Computed values

non-crystalline HfO₂ with 6.7 surface OH groups per square nanometer, reaction [C2H5O]* + Hf(NEtMe)4 → NEtMe* + [C2H5O]Hf(NEtMe)3 (Hf(NEtMe)4 = tetrakis(ethylmethylamido)hafnium) at a full inhibitor layer of ethanol (bound by EtOH + OH* → C2H5O* + H2O; 5.9 per nm²), 1.19 nm² supercell by rev-vdW-DF2//r2SCAN+rVV10 (remark: not checked against measurements; from a constrained structure, not a true saddle; one patch of a glass that a learned potential made) → E_TS relative to the separated reactants 2.22 eV